Simulation summary

We ran r2SCAN on BGaP2 (P-4m2) and found that its elastic stiffness c13 is 69.82 GPa, its elastic stiffness c33 is 238.5 GPa and its elastic stiffness c44 is 107.4 GPa.
We ran PBEsol on K3Br2I (P-6m2) and found that its elastic stiffness c13 is 8.92 GPa, its elastic stiffness c33 is 30.55 GPa, its elastic stiffness c44 is 8.17 GPa, its VRH Poisson's ratio is 0.297, its polycrystalline longitudinal elastic wave velocity v_l is 2.779 km/s and its polycrystalline shear wave velocity is 1.492 km/s.
We ran optB88-vdW on CsLiO (P6_3/mmc) and found that its elastic stiffness c13 is 16.70 GPa, its elastic stiffness c33 is 92.43 GPa, its elastic stiffness c44 is 17.24 GPa, its VRH Poisson's ratio is 0.267, its polycrystalline longitudinal elastic wave velocity v_l is 3.923 km/s and its polycrystalline shear wave velocity is 2.211 km/s.
When ordered In0.5Ga0.5S (P-6m2) is calculated with PBE+D3(BJ), the elastic stiffness c13 is 11.25 GPa, the elastic stiffness c33 is 38.30 GPa and the elastic stiffness c44 is 9.36 GPa.
We ran PBEsol on C4PbSi3 (P3m1) and found that its elastic stiffness c13 is 62.07 GPa, its elastic stiffness c33 is 443.7 GPa and its elastic stiffness c44 is 103.6 GPa.
As measured, MoC (phase not stated) has a Poisson's ratio of 0.2038 (298 K, sample density 7.60 g/cm3, not fully dense). We ran PBEsol on γ-MoC (P-6m2) and found that its elastic stiffness c13 is 178.3 GPa, its elastic stiffness c33 is 901.5 GPa, its elastic stiffness c44 is 276.0 GPa, its VRH Poisson's ratio is 0.218, its polycrystalline longitudinal elastic wave velocity v_l is 9.032 km/s and its polycrystalline shear wave velocity is 5.424 km/s.
We ran PBE on TaNbCN (P3m1) and found that its elastic stiffness c13 is 166.4 GPa, its elastic stiffness c33 is 617.0 GPa and its elastic stiffness c44 is 116.0 GPa.
We ran LDA on sulfur diiodide (P4_2/mnm) (cell parameters taken from SeI2) and found that its elastic stiffness c13 is 1.26 GPa, its elastic stiffness c33 is 51.82 GPa, its elastic stiffness c44 is 0.64 GPa and its VRH Poisson's ratio is 0.290.
When CdSeSnTe (P4/mmm) is calculated with LDA, the elastic stiffness c13 is 26.45 GPa, the elastic stiffness c33 is 118.0 GPa, the elastic stiffness c44 is 16.92 GPa, the VRH Poisson's ratio is 0.299, the polycrystalline longitudinal elastic wave velocity v_l is 3.737 km/s and the polycrystalline shear wave velocity is 2.002 km/s.
When GaN3ScY (P3m1) is calculated with LDA, the elastic stiffness c13 is 111.2 GPa, the elastic stiffness c33 is 396.9 GPa and the elastic stiffness c44 is 86.18 GPa.
We ran LDA on HfSeTe (P3m1) and found that its elastic stiffness c13 is 15.39 GPa, its elastic stiffness c33 is 57.49 GPa, its elastic stiffness c44 is 19.15 GPa and its VRH Poisson's ratio is 0.215.
When ordered LiTa0.5Nb0.5O3 (R-3) is calculated with PBEsol, the elastic stiffness c13 is 104.9 GPa, the elastic stiffness c33 is 285.3 GPa, the elastic stiffness c44 is 111.3 GPa, the VRH Poisson's ratio is 0.227, the polycrystalline longitudinal elastic wave velocity v_l is 6.834 km/s and the polycrystalline shear wave velocity is 4.062 km/s.
When ordered Na0.5Li0.5TaO3 (R3) is calculated with PBE, the elastic stiffness c13 is 62.66 GPa, the elastic stiffness c33 is 221.0 GPa, the elastic stiffness c44 is 64.60 GPa, the VRH Poisson's ratio is 0.226, the polycrystalline longitudinal elastic wave velocity v_l is 5.401 km/s and the polycrystalline shear wave velocity is 3.215 km/s.
We ran r2SCAN on C6Si5Sn (P3m1) and found that its elastic stiffness c13 is 57.10 GPa, its elastic stiffness c33 is 523.7 GPa and its elastic stiffness c44 is 142.4 GPa.
When AlGaInP3 (P3m1) (cell parameters taken from InGaAlAs3) is calculated with PBEsol, the elastic stiffness c13 is 13.87 GPa, the elastic stiffness c33 is 110.0 GPa, the elastic stiffness c44 is 34.54 GPa, the VRH Poisson's ratio is 0.169, the polycrystalline longitudinal elastic wave velocity v_l is 5.291 km/s and the polycrystalline shear wave velocity is 3.340 km/s.
When hexagonal close-packed palladium is calculated with optB86b-vdW, the elastic stiffness c13 is 133.7 GPa, the elastic stiffness c33 is 279.3 GPa and the elastic stiffness c44 is 29.44 GPa.
When dizirconium silicide (R-3m) is calculated with rev-vdW-DF2, the elastic stiffness c13 is 81.18 GPa, the elastic stiffness c33 is 147.7 GPa and the elastic stiffness c44 is 71.44 GPa.
We ran PBEsol on Fe3Ge2 (P-6m2) and found that its elastic stiffness c13 is 72.20 GPa, its elastic stiffness c33 is 348.4 GPa, its elastic stiffness c44 is 66.58 GPa, its largest on-site spin moment is 2.021 μB, its VRH Poisson's ratio is 0.298 and its polycrystalline longitudinal elastic wave velocity v_l is 5.800 km/s.
We ran PBEsol on SrFI (P63/mmc) and found that its elastic stiffness c13 is 19.67 GPa, its elastic stiffness c33 is 58.55 GPa, its elastic stiffness c44 is 20.99 GPa, its VRH Poisson's ratio is 0.267, its polycrystalline longitudinal elastic wave velocity v_l is 3.756 km/s and its polycrystalline shear wave velocity is 2.119 km/s.
When In4Se3S (P3m1) is calculated with PBE+D3(BJ), the elastic stiffness c13 is 13.72 GPa, the elastic stiffness c33 is 34.78 GPa and the elastic stiffness c44 is 10.38 GPa.
When ordered Zr0.5Hf0.5N (P4/mmm) is calculated with PBE, the elastic stiffness c13 is 112.9 GPa, the elastic stiffness c33 is 562.0 GPa, the elastic stiffness c44 is 117.4 GPa, the VRH Poisson's ratio is 0.253, the polycrystalline longitudinal elastic wave velocity v_l is 6.687 km/s and the polycrystalline shear wave velocity is 3.843 km/s.
We ran PBE on NiAs-type TiAs (P63/mmc) (started as NiAs type) and found that its elastic stiffness c13 is 104.0 GPa, its elastic stiffness c33 is 193.1 GPa, its elastic stiffness c44 is 113.9 GPa, its total energy with respect to the P63/mmc structure is 13.95 meV per atom, its VRH Poisson's ratio is 0.267 and its polycrystalline longitudinal elastic wave velocity v_l is 5.927 km/s.
We ran PBEsol on Ba2Mn2As2O (P63/mmc) (remark: not the ground state) and found that its elastic stiffness c13 is 29.86 GPa, its elastic stiffness c33 is 82.79 GPa, its elastic stiffness c44 is 40.51 GPa, its largest on-site spin moment is 3.557 μB, its VRH Poisson's ratio is 0.257 and its polycrystalline longitudinal elastic wave velocity v_l is 4.141 km/s.
We ran PBEsol on ordered Cd0.5Zn0.5SnO3 (R3) and found that its elastic stiffness c13 is 92.14 GPa, its elastic stiffness c33 is 179.7 GPa, its elastic stiffness c44 is 27.56 GPa, its VRH Poisson's ratio is 0.362, its polycrystalline longitudinal elastic wave velocity v_l is 5.471 km/s and its polycrystalline shear wave velocity is 2.542 km/s.
We ran PBE+D3 on NaAgClBr (R3m) and found that its elastic stiffness c13 is 25.04 GPa, its elastic stiffness c33 is 39.95 GPa and its elastic stiffness c44 is 10.15 GPa.
When ordered AlP0.75As0.25 (I-42m) is calculated with LDA, the elastic stiffness c13 is 63.43 GPa, the elastic stiffness c33 is 127.9 GPa, the elastic stiffness c44 is 61.94 GPa, the VRH Poisson's ratio is 0.264, the estimated Vickers hardness (empirical correlation) is 7.204 GPa and the polycrystalline longitudinal elastic wave velocity v_l is 7.304 km/s.
We ran PBE+D3(BJ) on germanium diselenide (P-3m1) and found that its elastic stiffness c13 is 23.85 GPa, its elastic stiffness c33 is 27.74 GPa, its elastic stiffness c44 is 10.62 GPa and its VRH Poisson's ratio is 0.291.
We ran PBE+D3(BJ) on ordered ZnCl1.5Br0.5 (P3m1) and found that its elastic stiffness c13 is 8.56 GPa, its elastic stiffness c33 is 24.97 GPa and its elastic stiffness c44 is 5.37 GPa.
Experiment gives Co (P63/mmc) a C13 of 102.7 GPa (hexagonal, single crystal, adiabatic), a C33 of 358.1 GPa (hcp, single crystal, 298 K, adiabatic), a C44 of 75.5 GPa (hexagonal, single crystal, adiabatic), an ordered moment of 1.72 μB (for Co, 0 K, neutron diffraction), a Poisson's ratio of 0.32 (α (hexagonal)) and a longitudinal speed of sound of 5730 m/s (hcp, 293 K). When hcp cobalt (P6_3/mmc) is calculated with r2SCAN, the elastic stiffness c13 is 122.1 GPa, the elastic stiffness c33 is 393.0 GPa, the elastic stiffness c44 is 85.61 GPa, the largest on-site spin moment is 1.817 μB, the VRH Poisson's ratio is 0.338 and the polycrystalline longitudinal elastic wave velocity v_l is 5.943 km/s.
We ran PBEsol on ordered Na0.5Li0.5Ta0.5Nb0.5O3 (R3) and found that its elastic stiffness c13 is 62.90 GPa, its elastic stiffness c33 is 216.9 GPa, its elastic stiffness c44 is 55.65 GPa, its VRH Poisson's ratio is 0.244, its polycrystalline longitudinal elastic wave velocity v_l is 5.766 km/s and its polycrystalline shear wave velocity is 3.354 km/s.
When C2HfTa (P4/mmm) is calculated with PBE, the elastic stiffness c13 is 117.4 GPa, the elastic stiffness c33 is 619.4 GPa, the elastic stiffness c44 is 184.3 GPa, the VRH Poisson's ratio is 0.207, the polycrystalline longitudinal elastic wave velocity v_l is 6.431 km/s and the polycrystalline shear wave velocity is 3.910 km/s.
When CGe3 (P3m1) is calculated with vdW-DF-C09, the elastic stiffness c13 is 42.91 GPa, the elastic stiffness c33 is 218.0 GPa, the elastic stiffness c44 is 48.38 GPa, the VRH Poisson's ratio is 0.264, the estimated Vickers hardness (empirical correlation) is 7.242 GPa and the polycrystalline longitudinal elastic wave velocity v_l is 5.247 km/s.